Simulation summary

With DFT (PBEsol), we obtain for Au$_3$Mg (I4/mmm) (at the lattice parameters of TiAu$_3$) a DOS near E$_F$ (about ±0.2 eV) of 0.282 states/eV per atom, an avg. Fermi velocity v$_F$ of 12.35 10⁵ m/s, an orientationally averaged unscreened plasma frequency of 8.254 eV, an unscreened plasma energy in the basal plane of 8.162 eV, a ħω_p,c of 8.436 eV and a direction-averaged resistivity scaling figure of merit (ρ$_{0λ}$) of 9.123 10⁻¹⁶ Ω m².